| Compound | Case | Functional | Remark | ¹⁷O quadrupole coupling constant (C_Q) [MHz] |
|---|---|---|---|---|
| amorphous In-Ga-Zn-O (In:Ga:Zn = 1:2:1) | O atom (bonded to 2 In and 1 Ga; to 1 In, 1 Ga and 1 Zn without the defect; 2.54 Å from the defect) at interstitial H (charge -1; as H on metal; nearest metals Ga at 1.6 Å, In at 2.1 Å, Zn at 2.9 Å, Zn at 3.4 Å and Zn at 3.4 Å) | HSE06 on r2SCAN geometries | such values missed their lab check; a learned potential made the glass; usually not the lowest form at this charge; includes a lasting rearrangement of the glass | 5.60 |